Simulation summary

Crystal & Space group & System & Method & Remark & Result \\
\hline
hcp ruthenium & - & (0001) in-plane biaxial strain of +0.75% & PBEsol & without LO-TO splitting & highest optical phonon frequency at Γ 268 1/cm \\
YSc$_3$Al$_3$N$_7$ & R3m & - & PBEsol & - & calculated E$_g$ (direct) 1.224 eV \\